Task: estimate the r2SCAN meta-GGA result for platinum molybdenum telluride (PtMoTe$_4$) [P$\bar{6}$m2] (remark: doubtful: it includes the strain energy of another functional's geometry).
Answer: ΔH$_f$ -0.17 eV atom⁻¹

Q: What does r2SCAN meta-GGA give for Ba$_2$CoCu$_2$O$_2$Se$_2$ [I4/mmm] (remark: doubtful)?
A: The ΔH$_f$ is -1.46 eV atom⁻¹.